{"formula": "ilmenite-type CdGeO3", "xc": "SCAN", "calculated electronic band gap [eV]": 2.12}
{"formula": "2H-SnS2", "sg": "P-3m1", "case": "at 1.5 GPa", "xc": "PBE+D3(BJ)", "relative change in volume ΔV/V_0 [%]": -4.269}
{"formula": "cubic Be5Pd", "sg": "F-43m", "xc": "DFT-PBEsol", "Poisson's ratio (Hill)": 0.151, "polycrystalline longitudinal sound velocity [km/s]": 8.452, "v_t (polycrystal) [km/s]": 5.420, "Debye temperature derived from elastic moduli [K]": 858.9}
{"formula": "CuAu-ordered InGaP2", "sg": "P-4m2", "xc": "DFT-PBEsol", "single-crystal elastic constant C13 [GPa]": 57.23, "single-crystal elastic constant C33 [GPa]": 113.5, "single-crystal elastic constant C44 [GPa]": 52.36, "Poisson's ratio (Hill)": 0.272, "empirical Vickers hardness estimate [GPa]": 6.099, "polycrystalline longitudinal sound velocity [km/s]": 5.338}